Computed values

Crystal & Space group & System & Theory & Remark & Result \\
\hline
dried amorphous SiO2, with strained, exposed Si and 1.4 free OH per nm² & - & C atom (bonded to H, 2 C and Ru; one of 5 alike) of intact adsorbed (2,4-dimethylpentadienyl)(ethylcyclopentadienyl)ruthenium, coverage 0.69 per nm² & PBEsol ΔSCF on r2SCAN+rVV10 geometries & not checked against measurements; one small patch, and a learned potential made the glass; the surface is metastable, as it has a lower form & core-level C 1s binding-energy shift (relative to C bonded to H, 2 C and Ru in gaseous Ru(EtCp)(dmpd), a mean over 5 such atoms) 1.85 eV \\
amorphous 3:1:1 indium-gallium-zinc oxide & - & O atom (bonded to 4 In at 2.13 to 2.59 Å), defect-free, melt-quenched sample 8 & r²SCAN & such values missed their lab check; a learned potential made the glass & oxygen-17 quadrupolar coupling C_Q 4.26 MHz; asymmetry parameter η of the electric field gradient tensor 0.77 \\
BiSbTe3 & #10 & Cl interstitial (Cl_i), ordered compound, μ_i set to the pure elements & r2SCAN+rVV10 with HSE06 band edges & an unsure finite-size correction; a lower state may be missing; not converged with the cell's size; not checked against measurements & defect formation energy with E_F halfway between the VBM and CBM 0.17 eV; stable charge state q at midgap E_F -1 e \\
Hf0.25Zr0.75O2:Si (3.12 cat%) in the monoclinic P21/c phase & - & relaxed lattice parameters and positions (zero stress), one Zr24Hf7SiO64 SQS, no configurational averaging & HSE06 on r2SCAN+rVV10 geometries & not checked against measurements & calculated band-gap energy (counting any defect levels) 5.27 eV \\
gallium phosphide (GaP) & - & vacancy–H complex (V_P–H_i), charge state 0, C_2v symmetry & PBEsol at r2SCAN's lattice & the cell may be too small; may depend on the cell's size and k-points & interatomic distance d_H–Ga from the defect H, averaged over 2 adjacent Ga atoms 1.843 Å \\
Zr(CH3CH(CH2)CH3)Cl3 adsorbed on Al-terminated D023-ZrAl3(110) & - & - & rev-vdW-DF2 & - & shortest adsorbate-to-substrate Zr–Al bond distance 2.92 Å; shortest bond between an Zr atom of the adsorbate and an Zr atom of the surface 2.99 Å; shortest adsorbate-to-substrate C–Al bond distance 2.21 Å; shortest adsorbate-to-substrate Cl–Al bond distance 2.38 Å; d(Zr–C) in the adsorbate 2.47 Å; d(Zr–H) in the adsorbate 2.20 Å \\
wurtzite AlN with Zn on 12.5% of the cation sites and Ge on 12.5% of the cation sites & - & stress-free, one quasi-random Al36Zn6Ge6N48 cell, uniform polarization reversal through the layered hexagonal structure & r2SCAN+rVV10 & - & average anion displacement relative to the cations 1.211 Å; effective charge per anion over the polarisation reversal path -2.98 e \\
monoclinic hafnium oxide & #14 & La–S complex (LaHf–SO), charge 0, spin 1/2, on the O site with 3 Hf at a mean 2.08 Å, about C1 symmetry, nucleus: Hf with 6 O at 2.05 to 2.20 Å and 1 S at 2.49 Å, 2.49 Å from the atom with the most spin & HSE & this charge is never the stable one; the isotropic part lacks core polarization & hafnium-177 hyperfine interaction tensor eigenvalue closest to zero -10.7 MHz; principal component of A(¹⁷⁷Hf) with the second-largest magnitude -11.7 MHz; principal component of A(¹⁷⁷Hf) with the largest absolute value -13.1 MHz \\
amorphous InZnO_x (In/Zn = 5/1) & - & Zn atom (bonded to 5 O; 3.54 Å from the defect) at interstitial H (charge -1; as H on metal; nearest metals In at 1.9 Å, In at 1.9 Å, In at 3.2 Å, In at 3.2 Å and In at 3.5 Å) & r²SCAN & such values missed their lab check; a learned potential made the glass; usually not the lowest form at this charge; includes a lasting rearrangement of the glass & ⁶⁷Zn quadrupolar coupling constant C_Q -24.7 MHz; asymmetry parameter η of the electric field gradient tensor 0.68 \\
4H-silicon carbide & - & C on the Si site paired with a vanadium-on-Si substitution, 4H polytype, charge -1, C1 symmetry, local vibrational mode: the highest of 5 found about its light atoms, mostly of atoms other than the defect's C, in a phonon gap & r²SCAN & its lab check passed, but had no case like this; the defect has a further local mode, which wasn't calculated & ¹²C→¹³C isotope shift of the harmonic frequency for the defect's C atom -0.4 cm⁻¹ \\
the reaction HfH(cyclo[CCHCHCHCH])Cl* → HfHCl* + cyclo[CCHCHCHCH]* on Hf/N-terminated HfN(100) & - & - & r2SCAN+rVV10//rev-vdW-DF2 & this method puts whole depositions too far uphill & Δ_rE for separately adsorbed species 1.51 eV \\
Ti2CN & #141 & vacancy-assisted Sc migration, ordered compound, not a random alloy, X_Ti–V_Ti pair (X = migrating atom) & r²SCAN & - & Bader charge on Sc at the saddle point 1.74 e; transition-state scandium magnetic moment 0 μ_B; transition-state relaxation volume 7.8 Å3; minimum Sc-N distance at the transition state 2.17 Å; minimum Sc-C distance at the transition state 2.21 Å \\